With r²SCAN, we obtain for a Ga atom occupying a Zn lattice site (GaZn) in ZnMn3C [Pm-3m] (1 in 7) a lattice constant a of 3.973 angstrom, a mean dopant-site bond length (CN = 12) of 2.807 angstrom and a lattice volume change on a per-atom basis of 0.192 %.

Calculations on In2PdRhLa [P4/nmm] with vdW-DF3-opt1 (remark: doubtful: it includes the strain energy of another functional's geometry) yield an enthalpy of formation of -0.6 eV atom⁻¹.

With PBEsol, we obtain for Ba3P2O2Se6 [P-3m1] an elastic stiffness c44 of 15.58 GPa, a VRH Poisson's ratio of 0.335, a polycrystalline longitudinal sound velocity of 3.185 km/s, a polycrystalline transverse sound velocity of 1.587 km/s and a Debye temperature from elastic constants of 177.3 K.

With r²SCAN, we obtain for a (001)-oriented surface of PtZr2Ge2 [C2/m] (17.4 Å film) a vacuum work function of 3.7 eV.

With HSE06, we obtain for a Ge atom occupying a Bi lattice site (GeBi) in K2Ca2SbBi [P4mm] (1 in 4) a theoretical largest eigenvalue gap in the neighborhood of the Fermi level of 0.589 eV, a theoretical energy separation between the highest filled and lowest empty states of 0.577 eV, a total magnetization of the cell of 1 Bohr magnetons and a maximum site-projected spin moment of 0.394 Bohr magnetons.

Calculations on ScAsS3 [P2_1/m] with PET-MAD-S 1.6+D3(BJ) (machine-learned potential) yield an enthalpy of formation of -1.2 eV atom⁻¹.

Calculations on TaWCr2 [Fm-3m] with PBEsol yield a D(E) averaged from about 0.2 eV below to about 0.2 eV above E_F of 0.587 states/eV per atom, a mean Fermi speed of 5.106 10⁵ m/s, a Hill-averaged shear modulus G_H of 111.9 GPa, an isotropic Young's modulus in the Voigt–Reuss–Hill (VRH) scheme of 294.9 GPa, an elastic stiffness c11 of 483.6 GPa and an elastic stiffness c12 of 164.0 GPa.

With PBEsol, we obtain for PtCo8Ni2 [C2/m] a D(E) averaged from about 0.4 eV below to about 0.4 eV above E_F of 1.125 states/eV per atom, a spin polarization near the Fermi level of -60.19 % and a maximum site-projected spin moment of 1.710 Bohr magnetons.